First-principles data

SrGa (space group Cmcm) by r2SCAN -> DOS at the Fermi level 0.80 per eV per atom
Mg3Fe4V6O24 (space group P-1) by r2SCAN+U -> Pugh's ductility index (B/G) 2.10, longitudinal acoustic velocity 6.70 km/s, S-wave velocity V_S 3.61 km/s, Debye-averaged speed of sound 4.03 km/s, Debye characteristic temperature 518 K, lower limit of lattice thermal conductivity 1.4 W/(m K)
InGa3 (space group P63/mmc) by r2SCAN -> reflectance at 450 nm 94 %, reflectance at 550 nm 94 %, reflectance at 633 nm 93 %, reflectance at 650 nm 93 %
Sr2Pd3PtBi4 (space group P-4m2) by r2SCAN+rVV10 -> bandgap calculated with spin–orbit coupling (SOC) 0.00 eV
Zr6Rh2N (space group P21/c) by r2SCAN -> average Bader charge of Zr 1.16 e, average Bader charge of Rh -2.51 e, average Bader charge of N -1.97 e
Ba4Ca5 (space group I4/mmm) by r2SCAN -> atomic volume 53.7 A^3/atom
BaSr4Ag (space group P21/m) by r2SCAN -> d_NN(Sr–Ag) 3.25 Å, d_NN(Ba–Sr) 4.22 Å
AgPdF3 (space group P21/m) by r2SCAN -> energy separation between the two highest valence bands 0.22 eV